C1 W1 (P-6m2), vacancy-mediated migration of manganese, substitutional on the C site, paired with a C vacancy, chemical potentials limited by the elemental phases or spontaneous vacancy formation, competing compounds neglected; optB86b-vdW on r2SCAN geometries (remark: the same calculation in r2SCAN missed its lab check; diffusion in real samples may be far faster); activation energy of diffusion with equilibrium vacancies, W-rich 5.07 eV; activation energy of diffusion with equilibrium vacancies, C-rich 5.56 eV
Mo1 P1 (P-6m2), vacancy-mediated migration of ruthenium, substitutional on the P site, paired with a P vacancy, chemical potentials limited by the elemental phases or spontaneous vacancy formation, competing compounds neglected; DFT (r2SCAN) (remark: this method missed its lab check; an upper bound; a lower path may be missing; diffusion in real samples may be far faster); activation energy of diffusion with equilibrium vacancies, Mo-rich 2.81 eV; activation energy of diffusion with equilibrium vacancies, P-rich 4.22 eV
Al3Sc (Pm-3m), Ta migration by the vacancy mechanism, on Al's site, paired with a vacancy of Al, rich limits set by the pure elements or spontaneous vacancies, ignoring other compounds; RPBE on r2SCAN geometries (remark: the same calculation in r2SCAN missed its lab check; sensitive to the numerical settings; diffusion in real samples may be far faster); activation energy of diffusion with equilibrium vacancies, Al-rich 2.71 eV; activation energy of diffusion with equilibrium vacancies, Sc-rich 2.13 eV
Hf1 N1 (Fm-3m), vacancy-mediated migration of zinc, substitutional on the N site, paired with a N vacancy, chemical potentials limited by the elemental phases or spontaneous vacancy formation, competing compounds neglected; DFT (r2SCAN) (remark: this method missed its lab check; diffusion in real samples may be far faster); activation energy of diffusion with equilibrium vacancies, Hf-rich 3.25 eV; activation energy of diffusion with equilibrium vacancies, N-rich 4.13 eV
Al1 Ni1 (Pm-3m), vacancy-mediated migration of gallium, substitutional on the Ni site, paired with a Ni vacancy, chemical potentials limited by the elemental phases or spontaneous vacancy formation, competing compounds neglected; RPBE on r2SCAN geometries (remark: the same calculation in r2SCAN missed its lab check; an upper bound; diffusion in real samples may be far faster); activation energy of diffusion with equilibrium vacancies, Ni-rich 3.43 eV; activation energy of diffusion with equilibrium vacancies, Al-rich 2.39 eV
Si3 Ti5 (P6_3/mcm), vacancy-mediated migration of tin, substitutional on the Ti site, paired with a Ti vacancy, chemical potentials limited by the elemental phases or spontaneous vacancy formation, competing compounds neglected; DFT (r2SCAN) (remark: this method missed its lab check; an upper bound; diffusion in real samples may be far faster); activation energy of diffusion with equilibrium vacancies, Ti-rich 5.14 eV; activation energy of diffusion with equilibrium vacancies, Si-rich 3.84 eV
Ti (P6_3/mmc), vacancy-mediated migration of silver, occupying the Ti lattice site, associated with a missing Ti atom; DFT (r2SCAN) (remark: this method missed its lab check on differences between solutes); E_a for diffusion, equilibrium c_v 2.95 eV; activation energy for diffusion with a frozen-in vacancy concentration 0.62 eV
N2 Ta1 Ti1 (I4_1/amd), vacancy-mediated migration of ruthenium, ordered compound, not a random alloy, X_N–V_N pair (X = migrating atom); optB86b-vdW on r2SCAN geometries (remark: the same calculation in r2SCAN missed its lab check; diffusion in real samples may be far faster); E_a for diffusion, equilibrium c_v, vs. N2 3.99 eV